DFT results

compound & system & method & remark & result \\
\hline
vacancy–impurity complex O_B–V_N in 2D h-BN (free-standing monolayer) & - & DFT-HSE06 & the same atoms are lower as another defect; such sites, shapes and spins missed their lab check & net spin magnetic moment (q = -1) 1 μB; O–N bond length to the nearest neighbor (q = -1) 1.33 angstrom; q_Bader(O), charge state -1 -0.45 e; net spin magnetic moment (q = -2) 0.0 μB; O–N bond length to the nearest neighbor (q = -2) 1.35 angstrom; q_Bader(O), charge state -2 -0.73 e \\
one O2 molecule on free-standing monolayer 1H-WSe2 with two Se vacancies, one in each face and as close as they can be & in its physisorption well & HSE06-D3(BJ) on r2SCAN+rVV10 geometries & the molecule can also react with the sheet & total spin magnetic moment 2 μB; calculated E_gap(Γ) for a sheet supercell of 79 atoms 1.67 eV \\
C vacancy near the interface of SiO2 on 4H-SiC(1-100) & 4H-SiC side of interface 1, depth 5.6 Å, site with 4 Si neighbors & DFT-HSE06 & one site in one model & total spin magnetisation in charge state -2 2 μB; shortest distance between Si atoms on opposite sides of the vacancy, charge state -2 2.68 angstrom; Hirshfeld spin moment of the Si atom carrying the most spin, charge state -2 0.35 μB \\
defect complex of an oxygen vacancy and an added nitrogen atom near the a-Al2O3/a-InGa3Zn2O8 heterointerface & 1.2 Å into the a-Al2O3 from interface 1 & DFT-HSE06 & one site in one model & total spin magnetisation in charge state +2 1 μB; shortest bond length of the N atom, to O, charge state +2 1.352 angstrom; net atomic charge on the N atom from IAO population analysis, charge state +2 -0.32 e; Hirshfeld spin moment of the N atom carrying the most spin, charge state +2 0.62 μB \\